atomic H adsorbed on Ru(10-15) precovered with 1.8 dmpd per nm², 1.69 nm² cell, dmpd: 2,4-dimethylpentadienyl / rev-vdW-DF2 / shortest H–Ru bond length between adsorbate and surface: 1.86 Å